With HSE06 hybrid DFT, we obtain for the (001) surface of IrN2 (P21/c) (6.9 Å film) (remark: doubtful: the k-mesh, or the interpolation on it, may be too coarse) a work function of 5.29 eV.
Calculations on the (1 0 0) facet of As1 La1 Ni1 Rh1 Sn1 (P4/nmm, no. 129) (12.8 Å slab) with HSE06 hybrid DFT yield a work function of 3.91 eV.
With HSE06 hybrid DFT, we obtain for the (1 0 0) facet of Fe1 Ni1 Pd1 (I4mm, no. 107) (5.2 Å slab) a work function of 4.34 eV.
With r2SCAN+rVV10, we obtain for As_Se in a sheet of Sb1 Sc1 Se1 Te2 (1 of 4 replaced) (remark: doubtful) a work function of 5.36 eV.
With optB88-vdW, we obtain for the (1 0 0) facet of NiTe (nickel(II) telluride) (I4/m, no. 87) (13.6 Å slab) a work function of 4.36 eV.
Calculations on the (0001) facet of Ir3 Sc4 (R3̄m, no. 166) (21.9 Å slab) with r2SCAN meta-GGA yield a work function of 2.86 eV.
With DFT-LDA, we obtain for the (1 0 1) facet of Ag2 Au4 Ca1 (I4/mmm, no. 139) (12.8 Å slab) a work function of 4.95 eV.
With DFT (PBEsol), we obtain for the (1 0 0) facet of Ag1 Ge3 Sr1 (I4mm, no. 107) (9.1 Å slab) a work function of 3.77 eV.
With r2SCAN+rVV10, we obtain for the (1 0 0) facet of Ge2 O1 Sc4 (I4/mmm, no. 139) (6.2 Å slab) a work function of 3.51 eV.
Calculations on the (010) surface of Mo2Si3C5 (Imm2) (15.3 Å film) with DFT-LDA yield a work function of 5.35 eV.
With HISS, we obtain for the (1 0 0) facet of Ba1 Ga3 Mg1 (I4̄m2, no. 119) (9.0 Å slab) a work function of 3.46 eV.
With DFT (PBEsol), we obtain for the (100) surface of TaNi5 (C2/m) (3.8 Å film) a work function of 4.84 eV.
Calculations on the (1 0 1) facet of Ba5 Ca1 Mg4 (P4/mmm, no. 123) (12.7 Å slab) with DFT (PBEsol) yield a work function of 2.72 eV.
Calculations on the (1 0 0) facet of Al1 P1 Ru2 (Cmcm, no. 63) (4.6 Å slab) with r2SCAN+rVV10 yield a work function of 4.40 eV.
With DFT-LDA, we obtain for the (1 0 0) facet of Ge2 Mg1 Sr1 Zn1 (I4̄m2, no. 119) (10.9 Å slab) a work function of 3.73 eV.
With HISS, we obtain for the (1 1 0) facet of Hf1 Si2 Ta1 W2 (Fmm2, no. 42) (4.4 Å slab) a work function of 4.08 eV.
Calculations on the (110) surface of VMo (Fd-3m) (10.8 Å film) with HSE06 hybrid DFT yield a work function of 4.71 eV.
With HSEsol, we obtain for the (0 0 1) facet of GaO (gallium monoxide) (P4₁2₁2, no. 92) (13.5 Å slab) a work function of 5.37 eV.
Calculations on the (1 1 0) facet of La4 Pd2 Sn5 (C2/m, no. 12) (12.9 Å slab) with DFT (PBEsol) yield a work function of 3.89 eV.
With r2SCAN meta-GGA, we obtain for the (1 0 0) facet of Mg4 Sc1 Se5 (I4/mmm, no. 139) (5.8 Å slab) a work function of 3.29 eV.
Calculations on the (1 0 0) facet of Co1 Ti4 (I4/m, no. 87) (7.0 Å slab) with r2SCAN meta-GGA yield a work function of 3.63 eV.
With HSE06 hybrid DFT, we obtain for the (0 1 0) facet of Al6 Co5 Ir1 (Cmmm, no. 65) (6.1 Å slab) a work function of 4.67 eV.
With HSE06 hybrid DFT, we obtain for the (0 0 1) facet of Ag1 In1 Sn3 (C2/m, no. 12) (11.6 Å slab) a work function of 4.05 eV.
With HSE06 hybrid DFT, we obtain for the (0 0 1) facet of Nb1 Ta4 (I4/m, no. 87) (6.6 Å slab) a work function of 3.80 eV.
Calculations on a thin (110)-oriented layer of Ge4 Mo1 W1 (~9 Å thick, outermost Mo replaced by Ti) with r2SCAN meta-GGA yield a work function of 4.00 eV.
With N12, we obtain for the (1 0 0) facet of Pt1 Sr2 Zn1 (P2₁/m, no. 11) (11.5 Å slab) a work function of 2.78 eV.
Experimentally, FeB (Pnma) has a work function of 3.6 eV. With r2SCAN meta-GGA, we obtain for the (0 0 1) facet of beta-iron monoboride (7.9 Å slab) (remark: doubtful) a work function of 4.62 eV.
Calculations on the (112̄0) facet of Ga1 Ni1 Pt1 Sc1 (P6̄m2, no. 187) (6.2 Å slab) with HSE06 hybrid DFT yield a work function of 4.14 eV.
With r2SCAN+SOC, we obtain for the (0 1 0) facet of Al3 Au2 Hf2 Ir1 Zr1 (Amm2, no. 38) (17.5 Å slab) a work function of 3.70 eV.
With vdW-DF3-opt2, we obtain for the (001) surface of Ca4Ir (I41/amd) (8.1 Å film) a work function of 2.93 eV.
With DFT (PBEsol), we obtain for the (1 1 0) facet of Ag1 La1 Y1 Zn1 (P4mm, no. 99) (7.7 Å slab) a work function of 3.29 eV.
With DFT (PBEsol), we obtain for the (0 1 0) facet of S2 Sc3 Te2 (C2/m, no. 12) (9.4 Å slab) a work function of 4.12 eV.